Computed values

Sn solute at the Σ9 (114)[1-10] STGB in bcc Mo, substituting for Mo, 1.19 solute atoms per nm² by PBEsol + Landauer transport (remark: the same calculation in r2SCAN missed its lab check on pure metals' clean boundaries; may not be converged) => ΔγGB (specific resistance change from the clean GB) 0.015 fΩ m², specific resistance 0.854 fΩ m², mean reflection coefficient for electrons 52.0 %, Landauer conductance divided by cross-sectional area 0.6091 ×10¹⁵ S/m²
P at the (11-21)[1-100] symmetric tilt boundary in hexagonal close-packed Ru, substituting for Ru, 1.19 solute atoms per nm² by LAK + Landauer transport (remark: the same calculation in r2SCAN missed its lab check on pure metals' clean boundaries; may not be converged) => ΔγGB (specific resistance change from the clean GB) 0.108 fΩ m², specific resistance 0.505 fΩ m², mean reflection coefficient for electrons 44.2 %, Landauer conductance divided by cross-sectional area 0.8749 ×10¹⁵ S/m²
S-containing symmetric tilt CSL boundary Σ13 (510)[001] in fcc-Cu, substituting for Cu, 3.07 solute atoms per nm² by PBEsol + Landauer transport (remark: the same calculation in r2SCAN missed its lab check on pure metals' clean boundaries; may not be converged) => ΔγGB (specific resistance change from the clean GB) 0.314 fΩ m², specific resistance 0.425 fΩ m², mean reflection coefficient for electrons 32.5 %, Landauer conductance divided by cross-sectional area 0.7641 ×10¹⁵ S/m²